hexagonal AgGdGe (space group No. 189) was studied in DFT (r2SCAN), where its E$_{form}$ equals -0.67 eV/atom.
FeNiPt2 (space group P4/mmm) was studied in PBE with spin-orbit coupling in second variation, where its PBE magnetic anisotropy constant K equals 2.76 MJ/m³, its PBE magnetic anisotropy energy (MAE) per magnetic atom equals 0.467 meV and its μ$_{orb}$(PBE) of the highest-moment atom equals 0.071 μ_B.
tetragonal BNi$_6$P$_2$ (space group No. 139) was studied in DFT (r2SCAN), where its mass density equals 7.18 g/cm3, its decomposition energy (negative if stable) equals 62 meV/atom, its atomization energy per atom equals 4.95 eV/atom and its density of states at the Fermi energy equals 0.59 per eV per atom.
Within PBE+U, monoclinic AsFeNiO$_5$ (space group No. 15) is found to have a volume per atom of 12.2 Å³/atom.
Within the Bethe-Salpeter equation (on r2SCAN's bands), cubic Cs$_2$I$_6$TlY (space group No. 225) is found to have a S$_1$ exciton binding energy (BSE) of 0.654 eV, an energy offset ΔE of the lowest optically bright exciton from the lowest singlet state of 161 meV, a splitting between the lowest singlet and the first non-dark singlet of 161 meV, a total oscillator strength f$_{tot}$ of the first bright exciton of 0.36 per nm³, a f$_{osc}$ (first bright exciton, optimal polarization) of 0.4 per nm³ and an exciton singlet–triplet splitting of 131.0 meV.
Within r2SCAN+rVV10, tetragonal Ta$_2$Tc$_3$Ti$_3$ (space group No. 99) is found to have a mass density of 10.65 g/cm3, a decomposition energy (negative if stable) of 52 meV/atom, an atomization energy per atom of 6.83 eV/atom and a density of states at the Fermi energy of 0.99 per eV per atom.
Within DFT (r2SCAN), Pb2Fe5O9 (space group P-3m1) is found to have a mass density of 6.15 g/cm3, a decomposition energy (negative if stable) of 70 meV/atom, an atomization energy per atom of 4.89 eV/atom and a density of states at the Fermi energy of 0.52 per eV per atom.
hexagonal trisodium phosphide was studied in DFT (PBE), where its mass density equals 1.75 g/cm3 and its atomization energy per atom equals 2.04 eV/atom. Experimentally, it has a density of 1.74 g/cm³ (Na3As type, 298 K).
hexagonal B$_2$CoGdIr$_2$ (space group No. 180) was studied in DFT (r2SCAN), where its mass density equals 13.54 g/cm3, its decomposition energy (negative if stable) equals 48 meV/atom, its atomization energy per atom equals 6.53 eV/atom and its density of states at the Fermi energy equals 0.25 per eV per atom.
Within r2SCAN+rVV10, monoclinic Ge$_3$Te$_8$Tl$_4$ (space group No. 5) is found to have an incompressibility of 22 GPa.
orthorhombic B$_2$LaOs$_2$ (space group No. 70) was studied in DFT (r2SCAN), where its B p partial density of states at the Fermi level equals 0.044 per eV per atom of any kind.
tetragonal Bi$_2$F$_2$OSr$_2$Ti$_2$ (space group No. 139) was studied in PBEsol+DMFT at 600 K, paramagnetic, where its effective mass enhancement from dynamical mean-field theory equals 1.4, its DMFT electronic specific heat coefficient per formula unit equals 14.6 mJ/(mol K²), its largest equal-time local moment along one axis in DMFT equals 1.52 μ_B, its largest screened local moment along one axis from paramagnetic DMFT equals 0.3 μ_B and its charge gap of the paramagnetic DMFT solution equals 0.0 eV.
Within r2SCAN+U, orthorhombic ferric antimonate (space group No. 65) is found to have a computed minimum direct band gap of 2.28 eV.
Within DFT (r2SCAN), triclinic B$_2$BaH$_2$O$_5$ (space group No. 1) is found to have an E$_{form}$ of -2.29 eV/atom.
Within r2SCAN+rVV10, monoclinic niobium(IV) oxide (space group No. 14) is found to have an E$_{form}$ of -2.80 eV/atom. In experiments on Nb2O4 (I41/a), the formation enthalpy is -387.8 kcal/mol (298 K).
Within DFT (r2SCAN), Bi2FeCrO6 (space group R3) is found to have an E$_{form}$ of -1.65 eV/atom.
Within DFT (r2SCAN), Sr2CrRuO6 (space group R-3) is found to have a mass density of 6.02 g/cm3, a decomposition energy (negative if stable) of -58 meV/atom and an atomization energy per atom of 5.47 eV/atom.
rhombohedral caesium hexafluorouranate(V) (space group No. 148) was studied in DFT (r2SCAN) (remark: the magnetic order is undecided), where its largest site-resolved magnetic moment equals 0.87 μ_B, its magnetization equals 0.08 T and its energy of the lowest non-ferromagnetic order relative to the ferromagnetic state equals 0.0 meV per magnetic atom.
orthorhombic CoK$_2$O$_3$ (space group No. 63) was studied in DFT (r2SCAN), where its mass density equals 2.86 g/cm3 and its atomization energy per atom equals 3.96 eV/atom.
hexagonal AlFe$_3$ScTi (space group No. 186) was studied in DFT (r2SCAN), where its volume per atom equals 14.4 Å³/atom.
Within DFT (PBE), hexagonal MnO$_6$Ta$_3$ (space group No. 193) is found to have a volume per atom of 12.5 Å³/atom.
Within DFT (r2SCAN), cubic MgRu$_4$Sn$_3$ (space group No. 229) is found to have an E$_{form}$ of -0.16 eV/atom.
Within DFT (PBEsol), orthorhombic AsI$_3$Ra$_3$ (space group No. 47) (compare: mixture) is found to have a PBEsol equilibrium volume of 48.60 Å³/atom and a PBEsol formation energy of -1.480 eV/atom.
monoclinic BrFFe (space group No. 8) was studied in r2SCAN+rVV10, where its E$_{form}$ equals -1.38 eV/atom.